Computed values

F diffusion along the coincidence interface of Rh(111) with bcc Ta(110), surface cell ratio 6:5, misorientation 19.5°, Ta strain ε1 = -0.4%, ε2 = -2.4% by RPBE (remark: the same calculation in r2SCAN missed its lab check; an idealized interface; the defect probably lies lower away from the interface) => interstitial fluorine energy relative to the most stable fluorine state there 0.62 eV